DFT results

1. Pu3SeBr7 [P3m1, no. 156]: r2SCAN+rVV10 shifted to the HSE06 gap onset of direct absorption at 1 per μm 2.99 eV, theoretical onset above band gap 0.06 eV, onset of direct absorption at 10 per μm 3.42 eV, direct absorption at 589 nm 0.00 per μm, efficiency of an ideal solar cell 0.5 μm thick by direct absorption 4.4 %
2. ordered inverse spinel MnMg2O4: r2SCAN+U shifted to the HSE06 gap refractive index at 589 nm (across c) 2.11, refractive index at 589 nm (along c) 2.08
3. Cu3K2P4O12F4 [P21/c, no. 14]: r2SCAN+U Curie Weiss temperature -9.4 K
4. AlZn3Cu4Ca2 [P-4m2, no. 115]: r²SCAN resistivity times mean free path along worst axis 16.0 ×10⁻¹⁶ Ω m²